DFT results

Cu2HgSiTe4 (space group Aem2) by GGA-PBEsol -> relative energy E_rel (reference: I-42m ordering) 22.15 meV per atom
CdIn2Se4 (space group Ama2) by WC (remark: doubtful: it includes the strain energy of another functional's geometry) -> relative energy E_rel (reference: I-42m ordering) 16.95 meV per atom
Cu2ZnSnSe4 (space group Pmm2) by r²SCAN -> relative energy E_rel (reference: I-42m ordering) 28.57 meV per atom